Calculated properties

ferroelectric orthorhombic HfO2, silicon–vacancy complex (Si_Hf–V_O), charge -3, spin 1/2, on the O site with 3 Hf at a mean 2.10 Å, about C1 symmetry, nucleus: Hf with 6 O at 2.03 to 2.23 Å, 3.14 Å from the atom with the most spin / r2SCAN on HSE06 geometries (remark: hardly checked against measurements for such a metal; the electron may be partly the host's own; the orbital term is left out, and may be large; the isotropic part lacks core polarization) / isotropic ¹⁷⁷Hf hyperfine coupling a: 197 MHz / axial ¹⁷⁷Hf hyperfine coupling b (A∥ = a + 2b): 9.37 MHz